formula & space group & system & functional & remark & result \\
\hline
Pt6CdAg3 & Pm & (010) plane strained biaxially by +2.25% & DFT-LDA & - & density of states N(E) averaged over approximately E_F ± 0.2 eV 0.665 states/eV per atom \\
Ta3Mo5 & P4mm & - & AM05 & - & density of states N(E) averaged over approximately E_F ± 0.2 eV 0.536 states/eV per atom \\
CaAl2Cu4 & I4/mmm & - & r2SCAN+D4 & - & density of states N(E) averaged over approximately E_F ± 0.2 eV 0.309 states/eV per atom \\
BaCu3O4 & Cmmm & (010) plane strained biaxially by +2% & BEEF-vdW & - & density of states N(E) averaged over approximately E_F ± 0.2 eV 0.279 states/eV per atom; DOS spin polarization near E_F 8.97 %; largest atomic spin magnetic moment 0.330 μ_B; E_strain 4.980 meV atom⁻¹; mean in-plane stress σ_∥ (positive = tensile) 2.671 GPa \\
LaCuZn2Al & Imm2 & - & DFT (PBEsol) & - & density of states N(E) averaged over approximately E_F ± 0.2 eV 0.737 states/eV per atom; shear modulus (VRH average) 28.20 GPa; VRH-averaged elastic modulus E 76.08 GPa; orientationally averaged unscreened plasma frequency 4.654 eV; direction-averaged resistivity scaling figure of merit (ρ_0λ) 11.84 10⁻¹⁶ Ω m²; ν_H 0.349 \\
Rh2In3 & P-3m1 & - & r2SCAN meta-GGA & - & density of states N(E) averaged over approximately E_F ± 0.2 eV 0.616 states/eV per atom \\
Cs2HgI & Cmcm & - & r2SCAN meta-GGA & doubtful & density of states N(E) averaged over approximately E_F ± 0.2 eV 0.408 states/eV per atom \\
In2SnPb & I-4m2 & -2% uniaxial deformation along [010] & r2SCAN meta-GGA & - & density of states N(E) averaged over approximately E_F ± 0.2 eV 0.512 states/eV per atom; E_strain 0.787 meV atom⁻¹; σ (uniaxial, tension positive) -0.504 GPa \\
YVB4 & P6/mmm & - & HSE06 hybrid DFT & - & density of states N(E) averaged over approximately E_F ± 0.2 eV 0.173 states/eV per atom \\
TiMnTe4 & P-3m1 & at 0.5 GPa & HSE06 hybrid DFT & - & density of states N(E) averaged over approximately E_F ± 0.2 eV 0.393 states/eV per atom; DOS spin polarization near E_F 70.85 %; largest atomic spin magnetic moment 3.968 μ_B \\
Ba2SrSc & P4mm & - & optB88-vdW & - & density of states N(E) averaged over approximately E_F ± 0.2 eV 1.437 states/eV per atom \\
MgSnZn2Te4 & C2/m & cell parameters taken from CdSnZn2Te4 & HSE06 hybrid DFT & - & density of states N(E) averaged over approximately E_F ± 0.2 eV 0.090 states/eV per atom \\
Sc4S & R-3m & at 0.5 GPa & r2SCAN meta-GGA & - & density of states N(E) averaged over approximately E_F ± 0.2 eV 1.227 states/eV per atom \\
Ti2Zr3WC3 & P3m1 & - & HSE06 hybrid DFT & - & density of states N(E) averaged over approximately E_F ± 0.2 eV 0.403 states/eV per atom \\
AuSn2 & Pnnm & (010) plane strained biaxially by +4.5% & TPSS & - & density of states N(E) averaged over approximately E_F ± 0.2 eV 0.432 states/eV per atom \\
Ti4Mo & I4/m & - & WC & - & density of states N(E) averaged over approximately E_F ± 0.2 eV 1.585 states/eV per atom \\